DFT results

CaC2-type barium dioxide; DFT (PBEsol) (remark: doubtful: it relaxed to a cell whose proportions differ from the given one's by over 8%); computed band gap E_g: 2.1 eV
Pt2Cu3Ag3 in R-3m, 1 + 1 superlattice; r2SCAN meta-GGA; mass density: 12.74 g cm⁻³; mean nearest-neighbour distance: 2.738 Å; cell length a: 5.532 Å; cell length c: 13.34 Å; mean separation ⟨d⟩ between copper and its 12 closest neighbors: 2.752 Å; mean separation ⟨d⟩ between silver and its 12 closest neighbors: 2.752 Å
AlFeMn2 in P4/mmm, tetragonal; vdW-DF; density of states N(E) averaged over approximately E_F ± 0.4 eV: 0.896 states/eV per atom; spin polarisation near the Fermi level: 8.52 %; highest spin moment of any atom: 1.812 Bohr magnetons
CaYS2 in P4/mmm; r2SCAN meta-GGA; E_form: -2.4 eV per atom
Pt2YbAs2 in Fmmm, orthorhombic; PET-OMat-S (machine-learned potential); cell volume per atom: 19 Å³/atom
MnCoFe2Al8 in P4/mmm, 1 + 1 superlattice; BEEF-vdW; magnetic moment per atom: 0.1 μB per atom
CdCoNd2Mg in P4/mmm, tetragonal; PET-OMat-S (machine-learned potential); E_form: -0.1 eV per atom
Co2Ti4ScY in Pm, monoclinic, (1,1) superlattice; optB88-vdW; computed band gap E_g: 0.0 eV